| Compound | Symmetry | System | Method | Remark | Result |
|---|---|---|---|---|---|
| Zr$_{2}$Si (dizirconium silicide) | I4/mcm | - | PBEsol + defect scattering theory | not checked against measurements | Δρ$_{0}$ per at.% excess Si, Si_Zr antisite-compensated, dilute limit 28.5 μΩ cm |
| 6-atom Sn cluster supported on α-cristobalite SiO$_{2}$(101) with a single-silanol density of 4.9 nm⁻² | - | lowest-energy structure found, unreacted with the surface | DFT-PBEsol | the same calculation in r2SCAN+rVV10 missed its lab check; the program warned about an electronic state | binding energy per atom relative to free atoms (positive = bound) 2.94 eV |
| L12 ZnPt$_{3}$ | - | - | RPBE//rev-vdW-DF2 | not checked against measurements | enthalpy of formation at 298 K (harmonic approximation) -0.318 eV per atom |
| SiC | P63mc | Ge on Si's site at the single Shockley stacking fault (4,2) on (0001), 6H polytype, Zhdanov numbers counted towards the Si face, charge 0 | HSE06 on r2SCAN geometries | not checked against measurements | E$_{seg}$ at the site nearest the fault plane, negative for binding 0.020 eV; minimum segregation energy among sites near the fault, negative if attractive 0.000 eV |
| beta-Ga2O3 | C2/m | interstitial F, charge -1, no free-carrier scattering, 1e20 defects/cm³, averaged over directions | HSE06 (partly with r2SCAN force constants) + T-matrix and Boltzmann transport | the same calculation in r2SCAN missed its lab check on dopants that give free carriers; the defect's scattering is probably a little low; probably a little high, from the phonon mesh | phonon thermal conductivity degradation (T = 300 K) 12 %; 1/κ$_{defective}$ − 1/κ$_{pristine}$ at room temperature 8.3 m K/kW |
| O vacancy occupied by a single H atom in amorphous In-Ga-Zn-O (In:Ga:Zn = 2:1:1) | - | +1 charge state, H–Zn bond lengths 1.65 Å and 1.81 Å, shortest H···O distance 2.72 Å | DFT (r2SCAN) | a learned potential made the glass; this method's wavenumbers just missed their lab check | highest H vibrational frequency in the harmonic approximation 1440 cm-1; Bader charge on H -0.45 e |
| hydroxylated monoclinic HfO$_{2}$($\bar{1}$11) surface (2.3 terminal OH/nm², 2.3 bridging OH/nm²) | - | surface O atom (bonded to 3 Hf, and to Hf of the adsorbate; 1.3 Å below the adsorbate-free surface's top heavy atom) beside the adsorbed product of the step O-Hf(NEt2)3* + H2O → O-Hf(NEt2)2(OH)* + HNEt2 (earlier: Hf(NEt2)4 binds at O-H and loses NEt2 as HNEt2), surface coverage 0.76 nm⁻² | r2SCAN on r2SCAN+rVV10 geometries | the product may have lower forms | ground-state Bader charge of O -1.36 e; Q$_{Bader}$ of O (final state, incl. core-hole charge) -0.83 e |
| gas-phase reaction Ru(CH2CHCH2)2(cod) → Ru(CH2CHCH2)(cod) + CH2CHCH2 | - | cod: 1,5-cyclooctadiene | r2SCAN-D4//PBE0-D3(BJ) | not checked against measurements | molar enthalpy of reaction at 298 K 221.2 kJ mol⁻¹ |